Compound  Space group  Case  Theory  Result
wurtzite GaN  -  F$_{\mathrm{N}}$ defect  r²SCAN  shortest F–Ga bond length, q = +2 2.18 Å; off-centre displacement of the F atom at charge +2 0.02 Å; shortest F–Ga bond length, q = 0 1.94 Å; off-centre displacement of the F atom at charge 0 1.13 Å
alpha-Ga2O3  R-3c  interstitial F  r²SCAN  shortest F–Ga bond length, q = +3 1.89 Å; shortest F–Ga bond length, q = +1 1.91 Å; shortest F–Ga bond length, q = -1 1.89 Å